DFT results

According to rVV10, zinc-blende cadmium sulfide [F-43m] has a bulk modulus of 56 GPa. In the lab, CdS (hexagonal, P63mc) shows a bulk modulus of 59 GPa (polycrystal, 293 K).
According to EAM (force field), NiPd2Co2 [I4mm] has a bulk modulus of 173 GPa.
According to PBEsol, InCo3Sc2 [P63/mmc] has a bulk modulus of 126 GPa.
According to PET-MAD-S 1.6 (machine-learned potential), Cr2CaSrO8 [I-4m2] has a bulk modulus of 71 GPa.
At the PBEsol level, Tl3Rb6As2P [C2] shows a bulk modulus of 16 GPa.
At the r²SCAN level, Pb4Au2Sr3 [C2/m] shows a bulk modulus of 42 GPa.
According to r²SCAN, La3Ba3AsP2Se3 [Cm] has a bulk modulus of 53 GPa.
At the PET-OMat-S (machine-learned potential) level, Ir2Nb2Mg [P4/mbm] shows a bulk modulus of 184 GPa.
According to PBEsol, Mg6SSe5 [C2/m] has a bulk modulus of 67 GPa.
At the PET-OMat-S (machine-learned potential) level, Cu8Y3PrP8 [I4mm] shows a bulk modulus of 105 GPa.
According to r²SCAN, Bi2MgSr2 [Cmc21] has a bulk modulus of 30 GPa.
According to HSE06, LaScNi2Sn2 [P-3m1] has a bulk modulus of 92 GPa.
According to PET-OMAD-S (machine-learned potential), Cd4Pt2Y3 [C2/m] has a bulk modulus of 75 GPa.
According to r²SCAN, Cr2RhRuP4 [Pm] (remark: not the ground state; doubtful: it relaxed to a cell whose proportions differ from the given one's by over 8%) has a bulk modulus of 146 GPa.
According to PBEsol, In12SeS3 [R-3m] has a bulk modulus of 40 GPa.
According to EAM (force field), AlAu2Zr [P63/mmc] has a bulk modulus of 96 GPa.
According to PET-MAD-S 1.6 (machine-learned potential), Cu5Sc [F-43m] has a bulk modulus of 114 GPa.
According to MACE-MPA-0 (machine-learned potential), ZnPdRhFe [F-43m] has a bulk modulus of 183 GPa.
At the PET-OMat-S (machine-learned potential) level, Ru3CrNb2 [R-3m] shows a bulk modulus of 231 GPa.
According to PBEsol, In3Au2 [P63/mmc] has a bulk modulus of 80 GPa.
At the PET-OMat-S (machine-learned potential) level, GaZn8Ca2Sr [R-3m] shows a bulk modulus of 47 GPa.
At the PET-OMAD-S (machine-learned potential) level, Au4Y3LaGe4 [C2/m] shows a bulk modulus of 91 GPa.
At the PBEsol level, Bi2Sr5O2 [P4/mmm] shows a bulk modulus of 46 GPa.
According to PET-OMat-S (machine-learned potential), Sn4Fe4Ru3OsZr4 [P-43m] has a bulk modulus of 169 GPa.
At the MACE-MPA-0 (machine-learned potential) level, Zn2Ge2Sb3As [C2] shows a bulk modulus of 49 GPa.
According to PBEsol, Al2Nb7HfC6 [P3m1] has a bulk modulus of 224 GPa.
According to PBEsol, BaCa2Zn11 [Immm] has a bulk modulus of 60 GPa.
At the PET-OMAD-S (machine-learned potential) level, Cu2AuMg [I4/mmm] shows a bulk modulus of 117 GPa.
At the PBEsol level, SnTiS4 [P21/c] shows a bulk modulus of 93 GPa.
According to SevenNet-l3i5 (machine-learned potential), Cs2H4AsPO8 [C2] has a bulk modulus of 21 GPa.
At the HSE06 level, Al2MgSe4 [I-42m] shows a bulk modulus of 40 GPa.
According to MACE-MPA-0 (machine-learned potential), Zr2O [Pnnm] (remark: doubtful: it relaxed to a cell whose proportions differ from the given one's by over 8%) has a bulk modulus of 179 GPa.